GGA-PBEsol gives rhombohedral V$_{3}$C$_{2}$ in R-3c a density of states within about 0.4 eV of the Fermi energy of 0.573 states/eV per atom.